First-principles data

Q: What does LAK on r²SCAN geometries give for an O atom (bonded to 1 In and 3 Zn; 2.56 Å from the defect) at an O vacancy with one H 3.9 Å away (charge -1; as H on metal; the missing O was bonded to 1 In and 3 Zn; the metals nearest to the vacant site are In at 1.7 Å, Zn at 1.8 Å, In at 2.4 Å, In at 2.5 Å and Zn at 3.2 Å) in a-InZnO (In:Zn = 1:2) (remark: such values missed their lab check; a learned potential made the glass; it may ionize in a larger cell; metals trap two of the electrons, and in HSE06 such forms are almost never as stable as charge +1; includes a lasting rearrangement of the glass)?
A: The ¹⁷O quadrupolar coupling constant C_Q is -1.01 MHz.

Q: What does r²SCAN+rVV10 give for an antipolar Pbca HfO₂ (100) slab in vacuum (6 cation layers) (indexed on a 10.0 × 5.2 × 5.0 Å cell, with 2 H2O taken up on each face per 26 Å² cell) (remark: this method missed its lab check; the bare film is only metastable)?
A: The ΔE_ads per H₂O vs. the bare slab (exothermic if negative) is -2.016 eV.

Task: estimate the r²SCAN + T-matrix and Boltzmann transport result for a gold-on-carbon substitution in β-carborundum (charge +2, 1 unpaired electron, no free-carrier scattering, 1e20 defects/cm³) (remark: this method missed its lab check on dopants that give free carriers; the defect's scattering is probably a little low; leaves out scattering by the defect's spin or reorientation; may not be converged in the phonon mesh; rough, as its electronic state depends on the k-points; its structure depends on the supercell's size).
Answer: κ_lat at room temperature with the defect modeled as a pure force-constant perturbation 221 W m⁻¹ K⁻¹

Task: estimate the PBE0-D3(BJ)/SMD//B3LYP-D4 result for the solution-phase reaction HF + Al(OH)₂(NHAlF₂(H₂O))(H₂O) → Al(OH)₂(NH₂)(H₂O) + AlF₃(H₂O) (H2O solvent) (undissociated molecules at 1 mol/L in pure water, no explicit solvent) (remark: checked against only a few measurements; the continuum hydrates HF too weakly).
Answer: ΔG of reaction (25 °C) -74.7 kJ/mol

Task: estimate the PBEsol on HSE06 geometries result for a sulfur-on-oxygen substitution complexed with a hafnium-on-silicon substitution in α-quartz silicon(IV) oxide (charge -1, spin 1/2, about C1 symmetry, nucleus: O with 2 Si at 1.61 to 1.62 Å, 3.39 Å from the atom with the most spin) (remark: this charge is never the stable one).
Answer: ¹⁷O hyperfine coupling (Axx + Ayy + Azz)/3 -16.7 MHz, anisotropic ¹⁷O hyperfine coupling constant b (A∥ = a + 2b) -0.83 MHz, ¹⁷O quadrupole coupling constant -5.11 MHz and Voronoi spin population of the atom 0.030 electrons

Q: What does transition-state theory with Eckart tunneling on ωB97M-V//ωB97X-D3(BJ) give for the ligand-exchange pathway from In(CH₃)₃ + SnCl₄ to In(CH₃)₂Cl + Sn(CH₃)Cl₃ in the gas phase (remark: not checked against measurements)?
A: The log10 of the per-collision reaction probability at 100 °C in the high-pressure limit is -7.4, the log10 of the per-collision reaction probability at 200 °C in the high-pressure limit is -7.1, the log10 of the per-collision reaction probability at 300 °C in the high-pressure limit is -6.8 and the log10 of the per-collision reaction probability at 400 °C in the high-pressure limit is -6.7.

Task: estimate the optB88-vdW//rev-vdW-DF2 result for the splitting of surface-bound AlI₃ into adsorbed AlI₂ and one iodine adatom on the aluminum-terminated (110) face of Al₃Ti precovered with 10.0 chlorine atoms per square nanometer (1.4 nm² cell) (remark: the same calculation in rev-vdW-DF2 missed its lab check on clean surfaces' barriers; the layer has a lower arrangement that the search missed; the surface itself rearranges; may include a further rebuilding of the surface; it binds differently on the clean surface).
Answer: transition-state destabilisation relative to the clean surface, both energies referenced to the gas (positive = less stable) 2.63 eV

Q: What does PBEsol on HSE06 geometries give for a fluorine interstitial defect complexed with an indium-on-gallium substitution in GaN (gallium mononitride) (charge 0, spin 1/2, about C1 symmetry, nucleus: Ga with 4 N at 1.90 to 1.93 Å, 1.9 Å from the atom with the most spin) (remark: this charge is never the stable one; the sign means little, as η is near 1)?
A: The ⁶⁹Ga nuclear quadrupole coupling eQV_zz/h is 14.5 MHz.

Task: estimate the r²SCAN+rVV10 result for the band of the skeletal bend at CH bonded to two C (the 2nd highest in wavenumber of 3 such; one mode per cell) at the reacting site after the step N-H* + SiPh(OMe)3 → N-SiPh(OMe)2* + MeOH on (0001) surface of β-Si₃N₄ bearing 6.0 NH₂ and 6.0 NH per square nanometer (1.5 nm² cell) (remark: not checked against measurements; the product may have lower forms).
Answer: IR intensity per cell with the field normal to the surface 0.1 km/mol

Task: estimate the RPBE result for a near-interface Si dangling bond with three C back-bonds at nitrided SiO₂ on polar-face 4H-SiC (0.7 Å into the 4H-SiC from interface 1, the Si face, (0001), of 4H-SiC against nitrided SiO2, total charge 0, reaction: Si• + H2S → Si-SH + H) (remark: one path at one site in one model; the bonds that change differ from those named; the end was held apart, and is no minimum; a doubtful saddle; no saddle lies above both ends; not checked against measurements).
Answer: reverse activation energy 0.00 eV

Q: What does TASK on r²SCAN geometries give for ZnTe (F-43m) with Ga on 6.25% of the Zn sites (1.1×10²¹ cm⁻³) (periodic array of neutral dopants, at the undoped r2SCAN+rVV10 lattice, no spin-orbit coupling) (remark: not checked against measurements)?
A: The shift of the valence band maximum on doping, referenced to the host atomic cores is -0.016 eV, the Bloch spectral weight of the VB edge is 99 %, the Ga character of the VBM is 0.5 % and the valence-band-edge spin splitting ΔEv (minority − majority) is 0.027 eV.

Q: What does HSE06 on r²SCAN geometries give for ZrO2 (space group Pca21) (polar orthorhombic structure, axes b < c < a, in shear on (001) along [100], other stresses relaxed) (remark: the same calculation in r2SCAN missed its lab check; the functionals may not fail in the same way)?
A: The theoretical shear strength estimated at the r2SCAN peak-stress strain is 4.01 GPa.

Q: What does rev-vdW-DF2 give for solid Mo(C11H19N2)4 (C11H19N2 has SMILES CC(C)(C)c1cc(C(C)(C)C)[n-]n1) (molecular crystal, space group C2/c, 2 formula units per primitive cell) (remark: this method missed its lab check on differences between like compounds; this functional's sublimation energies depend on the pseudopotentials)?
A: The static sublimation energy without vibrational contributions is 189.8 kJ/mol, the molar enthalpy of sublimation at T = 298 K, taken as the electronic sublimation energy minus 2RT is 184.9 kJ/mol, the ΔE (crystal → unrelaxed gas-phase molecules) is 197.1 kJ/mol and the conformational energy change from the in-crystal to the relaxed gas-phase geometry is -7.2 kJ/mol.

Q: What does r²SCAN on r²SCAN+rVV10 geometries give for a surface F atom (bonded to 2 Al; level with the adsorbate-free surface's top heavy atom) beside reacted SiHCl3 (split into Cl2HSi (on O) and Cl (on Al)) on amorphous Al₂O₃ with 7.2 F atoms/nm² (coverage 0.90 per nm²) (remark: one small patch, and a learned potential made the glass; the surface is metastable, as it has a lower form; other products may be lower)?
A: The ground-state Bader charge of F is -0.87 e and the Bader charge on F in the core-hole state, including the charge of the hole is -0.04 e.

Task: estimate the HSE06 result for C on O's site with added F near the interface of amorphous SiO2 on amorphous InGaZnO4 (1.7 Å into the amorphous InGaZnO4 from interface 1) (remark: one site in one model; the passivant doesn't stay bonded at the defect).
Answer: total spin magnetisation in charge state +4 1 μB and max. Hirshfeld spin per atom (C, q = +4) 0.53 μB

Task: estimate the rev-vdW-DF2 result for the reaction Rh(C2H4)2(acac)* → Rh(CH3C(O)CHC(CH2)O)(C2H4)2* + H* on Rh(111) precovered with 6.4 CH3 per nm² (1.57 nm² cell, acac: acetylacetonate) (remark: this method missed its lab check on clean surfaces' barriers; the barrier may be too high, as the path starts above the reactants' lowest state; it binds differently on the clean surface).
Answer: transition-state destabilisation relative to the clean surface, both energies referenced to the gas (positive = less stable) 2.13 eV

Task: estimate the DD-RSH-CAM result for Sb on Se's site in rock-salt PbSe (space group Fm-3m).
Answer: r_min(Sb–Pb), charge state q = -1 3.01 Å and distance of the Sb atom from the lattice site, charge -1 0.06 Å

Q: What does r²SCAN ΔSCF on r²SCAN+rVV10 geometries give for a surface Ta atom (bonded to 5 N, and to O of the adsorbate; 0.5 Å below the adsorbate-free surface's top heavy atom; one of 2 alike) beside the adsorbed product of the step MoO2Cl2 → MoO2Cl* + Cl* on bare, distorted (100) surface of cubic TaN (coverage 0.65 per nm²) (remark: its lab check passed, but had no case like this; the thin slab distorts; the surface is metastable, as it has a lower form; the program warned about the relaxation's electronic state; the slab is probably too thin, so it may be 0.4 eV off; the product may have lower forms)?
A: The Ta 4f7/2 binding energy shift relative to the substrate peak is 0.30 eV, the initial-state contribution to the Ta 4f7/2 core-level shift relative to the substrate peak is 0.08 eV and the final-state contribution to the Ta 4f7/2 core-level shift relative to the substrate peak is 0.22 eV.

Q: What does r²SCAN+rVV10 give for one triplet O2 molecule in amorphous Si₄₄O₆₆ cell representing SiOₓ at x = 1.5 (at one cell's lowest site, centred 3.03 Å from the nearest atom of the undisturbed glass, closest contact O to O 3.10 Å, at rest) (remark: the glass is a bond-switching model; the search can miss sites where the gas takes an electron or reacts)?
A: The net Bader charge on the molecule is -0.01 e, the guest-to-free-molecule spin moment ratio is 0.99, the molecular bond distance d_mol is 1.224 Å, the displacement of the most displaced atom of the amorphous host is 0.03 Å and the energy cost of deforming the glass is 0.00 eV.

Q: What does HSE06 give for a germanium-on-aluminum substitution complexed with a beryllium-on-aluminum substitution in AlN (aluminium nitride) (in its lowest form at each charge) (remark: not checked against measurements)?
A: The relaxation volume at charge +1, Fermi level at the top of the valence band is -1.4 Å³, the trace of the relaxation volume tensor for q = +1, EF at the CBM is 5.6 Å³, the gradient of formation energy against tensile biaxial strain, (001) plane, charge +1, p-type limit (EF at VBM) is 170 meV/%, the strain derivative of the defect formation energy for uniaxial stress along [100] (tensile strain positive), charge state +1, EF at the VBM, minimum over defect orientations is 58 meV/% and the maximum strain derivative of the defect formation energy over orientations, uniaxial tension along [100], charge state +1, Fermi level at the VBM is 64 meV/%.

Task: estimate the PW6B95-D3(BJ)//ωB97X-D3(BJ) result for the gas-phase oxidative addition Rh(Me-amd)(CO) + HF → RhH(Me-amd)F(CO) (Me-amd: N,N'-dimethylacetamidinate) (remark: the same calculation in ωB97M-V missed its lab check on activation energies).
Answer: enthalpy of activation at 298 K (singlet pathway, from separated reactants) 12.7 kJ/mol

Task: estimate the RPBE//r²SCAN+rVV10 result for the reaction H2S → SH* + H* (dissociative adsorption) on unpassivated InAs(110) surface (1.57 nm² cell) (remark: not checked against measurements).
Answer: ΔE_ads before reaction (negative if bound) -0.24 eV, energy of the product relative to the separated reactants 0.53 eV and E_rxn at the most stable site found (product vs. separated reactants) -0.28 eV

Task: estimate the optB88-vdW//rev-vdW-DF2 result for the elementary step H₂O* → OH* + H* on RhAl(110) (Al/Rh termination, AlCl precoverage 3.0 nm⁻²) (1.01 nm² cell) (remark: the same calculation in rev-vdW-DF2 missed its lab check on clean surfaces' barriers; the search may have missed a lower arrangement of the layer).
Answer: energy barrier for the surface reaction from the adsorbed initial state 0.69 eV, reverse activation barrier from the separately adsorbed products 1.03 eV and transition-state destabilisation relative to the clean surface, both energies referenced to the gas (positive = less stable) -0.02 eV

Task: estimate the rev-vdW-DF2 result for CH₃C(CH₃)C(CH₃)CH₃ adsorbed on the Al/Ru-terminated RuAl(110) surface (remark: this method missed its lab check on binding energies).
Answer: free energy of adsorption with harmonic vibrational contributions at 200 °C and 10 Pa 0.24 eV, free energy of adsorption with harmonic vibrational contributions at 300 °C and 10 Pa 0.54 eV and free energy of adsorption with harmonic vibrational contributions at 400 °C and 10 Pa 0.84 eV